Calculated properties

[HSE03] V9Ti2Re [Cmmm], biaxially strained by +2% in the (010) plane: electronic DOS in a window of about ±0.4 eV centered on the Fermi energy = 1.165 states/eV per atom